Calculated properties

* Ba8Mn3Os4WO24 (R-3m): r²SCAN with spin-orbit coupling in second variation r2SCAN m$_{orb}$ at the site with the largest local moment 0.022 Bohr magnetons